PaCu2Sn [P63/mmc] by r2SCAN -> 6d orbital population per Pa atom (occupied states) 3.4, mean energy of the filled protactinium 6d states measured from the Fermi level -3.03 eV, 5f orbital population per Pa atom (occupied states) 1.7, mean energy of the filled protactinium 5f states measured from the Fermi level -1.02 eV, 3d orbital population per Cu atom (occupied states) 9.6, mean energy of the filled copper 3d states measured from the Fermi level -3.74 eV
TiTaMnCo [P4mm] by r2SCAN -> titanium 3d density of states at the Fermi energy per eV per titanium atom 0.64, tantalum 5d density of states at the Fermi energy per eV per tantalum atom 0.58, manganese 3d density of states at the Fermi energy per eV per manganese atom 0.41, cobalt 3d density of states at the Fermi energy per eV per cobalt atom 0.32
Zr6AgC4 [Cmcm] by r2SCAN -> Im ε_inter at ħω = 0.5 eV 61, Im ε_inter at ħω = 0.75 eV 43, Im ε_inter at ħω = 1 eV 32, Im ε_inter at ħω = 1.25 eV 22, Im ε_inter at ħω = 1.5 eV 14, Im ε_inter at ħω = 2 eV 13
K3Na3MnCl8 [R-3m] by r2SCAN+U+rVV10 -> net magnetic moment μ 0.33 Bohr magnetons per atom
K3NaOsO6 [R-3c] by r2SCAN shifted to the HSE06 gap -> calculated absorption onset relative to the band gap 0.09 eV, direct-transition absorption onset at α = 10 × 10⁴ cm⁻¹ 3.32 eV, α_direct at λ = 589 nm 0.00 per μm, theoretical maximum power conversion efficiency of a 0.5 μm thick solar cell from direct absorption 8.1 %
TiMnSi2 [Pbam] by r2SCAN -> maximum sphere-projected spin moment 1.83 μB, total energy of the lowest non-AM ordering minus that of the lowest AM ordering -19 meV per magnetic atom
Pu3I3Cl5 [P-62m] by r2SCAN+U -> plutonium site moment 5.04 μB, iodine site moment -0.04 μB
VNi9Ge2 [P4/mmm] by r2SCAN -> second-order elastic constant C11 323 GPa, second-order elastic constant C12 169 GPa, second-order elastic constant C13 175 GPa, second-order elastic constant C33 310 GPa, second-order elastic constant C44 123 GPa, second-order elastic constant C66 127 GPa
SmIrGe2 [Immm] by r2SCAN -> 5d orbital population per Sm atom (occupied states) 2.2, mean energy of the filled samarium 5d states measured from the Fermi level -2.78 eV, 5d orbital population per Ir atom (occupied states) 8.1, mean energy of the filled iridium 5d states measured from the Fermi level -3.02 eV, 4s orbital population per Ge atom (occupied states) 1.4, mean energy of the filled germanium 4s states measured from the Fermi level -8.91 eV
Ba2Mg12Si7 [P-3] by r2SCAN -> 5p orbital population per Ba atom (occupied states) 6.0, band center ε_5p − E_VBM of occupied Ba states -13.94 eV, 3p orbital population per Si atom (occupied states) 4.5, band center ε_3p − E_VBM of occupied Si states -2.26 eV
BaAs2F8 [C2/m] by r2SCAN+rVV10 -> formation energy -2.79 eV atom⁻¹
TaSn2 [Fddd] by r2SCAN -> formation energy 0.01 eV atom⁻¹
K4Pa3NbO12 [Im-3m] by r2SCAN -> Nb–O nearest-neighbor distance 2.03 Å, Pa–O nearest-neighbor distance 2.13 Å, K–O nearest-neighbor distance 3.02 Å
LaNiSb [P63/mmc] by r2SCAN -> calculated fundamental gap including spin–orbit effects 0.00 eV
InBi2 [P21/m] by r2SCAN+rVV10 -> In–Bi nearest-neighbor distance 2.99 Å
Ag4TeSe5 [I4/m] by r2SCAN -> DOS at EF 0.45 per eV per atom